Simulation summary

We ran LAK on r²SCAN geometries on a Zn atom (bonded to 4 O; 3.45 Å from the defect) at an O vacancy (charge 0; the missing O was bonded to 2 In, 1 Ga and 1 Zn; nearest metals Ga at 1.4 Å, Zn at 1.6 Å, In at 2.5 Å, In at 2.9 Å and Ga at 3.1 Å) in low-density non-crystalline InGaZnO4 (mass density 5.53 g/cm³) (remark: such values missed their lab check; a learned potential made the glass; the sign means little, as η is near 1) and found that its ⁶⁷Zn quadrupolar coupling constant C_Q is 20.4 MHz.